DFT results

wurtzite AlN in P6₃mc, hexagonal, defect pair of aluminum-site yttrium and aluminum-site gallium (YAl–GaAl), charge 0, atom: Y with 5 N at 2.16 to 2.92 Å, part of the defect
functional: HSE06 ΔSCF on r2SCAN geometries
remark: such values missed their lab check, which had only other elements
Y 3d binding energy minus that of yttrium substituting for aluminum in charge state 0: -0.04 eV

cubic Y₂O₃, yttrium-site nickel (NiY), charge +1, on the Y site with 6 O at 2.28 Å, atom: Y with 6 O at 2.22 to 2.33 Å, 4.0 Å from the defect
functional: PBEsol ΔSCF on r2SCAN geometries
remark: such values missed their lab check, which had only other elements
yttrium 3d core-electron binding energy minus its value at the same site in the defect-free lattice: 0.28 eV
Y 3d core-level binding energy shift relative to the average over Y sites in the perfect crystal: 0.25 eV

hexagonal La₂O₃, defect pair of a missing oxygen atom and lanthanum-site yttrium (VO–YLa), charge 0, on the O site with 6 La at 2.73 Å, atom: Y with 6 O at 2.22 to 2.80 Å, part of the defect
functional: r2SCAN ΔSCF
remark: such values missed their lab check, which had only other elements; less sure, as charge may have moved towards the hole
Y 3d binding energy minus that of yttrium substituting for lanthanum in charge state 0: -0.58 eV
final-state contribution to the Y 3d core-level shift relative to Y on the La site in charge state 0: -0.45 eV